{"formula": "Y23AgAl8O48", "sg": "Pm", "case": "gap: HSE06, wavelength: 589, thickness: 500", "xc": "r2SCAN", "theoretical Kane energy at the minimum direct band gap [eV]": 0.00}